First-principles data

With LDA (VWN), we obtain for a neutral Ru-on-Zr antisite in ScZrRu2 (Fm-3m) (32-atom cell) (remark: doubtful: the average over energy may be far from the value at the Fermi level itself, and can even change the other way) a N(E) within ~0.4 eV of EF of 0.539 states/eV per atom.

Calculations on Ni2GaSi (P4/mmm, No. 123) with SOGGA yield a N(E) within ~0.4 eV of EF of 0.266 states/eV per atom.

Calculations on Pb substituting for Ag in ScAg4 (I4/m) (6.25% Pb) with HSE06 yield a N(E) within ~0.4 eV of EF of 0.272 states/eV per atom.

Calculations on Pb replacing Al in Ta2AlC MAX phase (P6_3/mmc, No. 194) (substitution level 1/8) with TM yield a N(E) within ~0.4 eV of EF of 0.342 states/eV per atom.